Computed values

1. AsIn$_{3}$PSb (C222$_{1}$): mBEEF energy of formation -0.26 eV/atom
2. Zn3Se2Te (P3m1): r2SCAN-L energy of formation -0.68 eV/atom
3. PdAuAgIn (I-4m2): PET-OMat-S (machine-learned potential) energy of formation -0.27 eV/atom
4. ZrHf2C2 (Immm): DFT (PBEsol) energy of formation -0.82 eV/atom
5. Sr2RhAl (R3m): r2SCAN+D3(BJ)-ATM+SOC energy of formation -0.45 eV/atom
6. Cd$_{2}$MgSn$_{2}$Te$_{5}$ (I$\bar{4}$m2): DFT (r2SCAN) energy of formation -0.40 eV/atom
7. F$_{6}$GaSc (Fm$\bar{3}$m): SOGGA11 energy of formation -3.07 eV/atom
8. AlGa$_{3}$LuTi$_{2}$ (Fmm2): DFT (PBEsol) energy of formation -0.53 eV/atom
9. ordered Na$_{2}$Al$_{0.5}$In$_{0.5}$I$_{3}$ (C2/m): OFR2 energy of formation -1.10 eV/atom
10. GeIn$_{4}$O$_{8}$ (C2/m): MACE-MPA-0 (machine-learned potential) energy of formation -1.66 eV/atom
11. InN$_{2}$Y (I4$_{1}$/amd): DFT (PBEsol) energy of formation -0.87 eV/atom
12. Ca7MgSi4 (P-43m): DFT (r2SCAN) energy of formation -0.48 eV/atom
13. Al$_{2}$RhS$_{6}$Sc (R$\bar{3}$): hybrid DFT (HSE06) energy of formation -1.21 eV/atom
14. ordered InP$_{0.8}$As$_{0.2}$ (Imm2): DFT (PBEsol) energy of formation -0.20 eV/atom
15. AgAl$_{3}$Ge$_{2}$Y$_{3}$ (P$\bar{6}$2m): OFR2 energy of formation -0.67 eV/atom
16. Ag$_{2}$Al$_{2}$Cu$_{3}$ (C2/m): hybrid DFT (HSE06) energy of formation -0.12 eV/atom